First-principles data

formula & symmetry & theory & formation energy [eV/atom] & observed \\
\hline
rutile niobium dioxide & - & r²SCAN & -2.74 & formation enthalpy = -797 kJ/mol (rutile type) \\
titanium trisulfide (TiS$_3$) & P2$_1$/m & r2SCAN+rVV10 & -1.16 & - \\
La$_2$ZrO$_5$ & Pnma & r²SCAN & -3.74 & - \\
PaC & Fm-3m & r²SCAN & -0.57 & - \\
zinc selenide (ZnSe) & - & r²SCAN & -0.85 & formation enthalpy = -0.848 eV/atom (stilleite, 298 K) \\
Zr$_2$CuGa$_3$ & Cm & r²SCAN & -0.60 & - \\
MnCo8 & I4/mmm & r²SCAN & -0.01 & - \\
CaCu$_2$O$_2$ & I4$_1$/amd & r²SCAN & -1.54 & - \\
LaAu4In2 & I4/mmm & r²SCAN & -0.57 & - \\
trirutile-type nickel antimonate & - & r²SCAN & -1.52 & - \\
InGa$_4$As$_4$P & R3m & r2SCAN+rVV10 & -0.42 & - \\
cubic PbSc3N & Pm-3m & r²SCAN & -1.19 & - \\